Calculated properties

In5CuPd4 [P3m1], (0001)-plane biaxial strain: -1% by LDA -> D(E) averaged from about 0.2 eV below to about 0.2 eV above EF 0.440 states/eV per atom
CuV2 [Fmmm], (001)-plane biaxial strain: +2.4% by r²SCAN (remark: doubtful: the k-mesh, or the interpolation on it, may be too coarse) -> D(E) averaged from about 0.2 eV below to about 0.2 eV above EF 0.845 states/eV per atom
W4Ti [Fmmm] by r²SCAN -> D(E) averaged from about 0.2 eV below to about 0.2 eV above EF 0.612 states/eV per atom
ordered TaW0.8Mo0.2 [P4/mmm], -3% axial strain in the [110] direction by WC -> D(E) averaged from about 0.2 eV below to about 0.2 eV above EF 0.649 states/eV per atom
AuSrGe2 [Cmcm], (001)-plane biaxial strain: +1% by r²SCAN -> D(E) averaged from about 0.2 eV below to about 0.2 eV above EF 0.342 states/eV per atom, strain-induced change in total energy 0.518 meV/atom, average of the two in-plane principal stresses (tension taken as positive) 0.516 GPa
Ga2Co2Ce [I4/mmm] by r²SCAN -> D(E) averaged from about 0.2 eV below to about 0.2 eV above EF 1.053 states/eV per atom, spin polarisation near the Fermi level 49.24 %, largest on-site spin moment 0.573 Bohr magnetons
Al4CuRu [P4/mmm], (001)-plane biaxial strain: +0.75% by WC -> D(E) averaged from about 0.2 eV below to about 0.2 eV above EF 0.453 states/eV per atom
CoSc2As [Amm2], (010)-plane biaxial strain: +2.4% by r²SCAN -> D(E) averaged from about 0.2 eV below to about 0.2 eV above EF 0.440 states/eV per atom, average vF 2.044 10⁵ m/s, strain-induced change in total energy 10.18 meV/atom, average of the two in-plane principal stresses (tension taken as positive) 4.205 GPa
ZrTiSi [I4/mmm] by SCAN -> D(E) averaged from about 0.2 eV below to about 0.2 eV above EF 0.914 states/eV per atom
Mn3HgS2Te2 [Cm], in the unit cell of HgZn3S2Te2 by PBEsol -> D(E) averaged from about 0.2 eV below to about 0.2 eV above EF 0.562 states/eV per atom, spin polarisation near the Fermi level -37.42 %, largest on-site spin moment 3.961 Bohr magnetons
ordered Hf0.5Ti2.5C2 [P3m1], under an applied pressure of 16 GPa by PBEsol -> D(E) averaged from about 0.2 eV below to about 0.2 eV above EF 0.303 states/eV per atom
Pd4Ni2Ge3 [Amm2], (001)-plane biaxial strain: +1% by r²SCAN -> D(E) averaged from about 0.2 eV below to about 0.2 eV above EF 0.298 states/eV per atom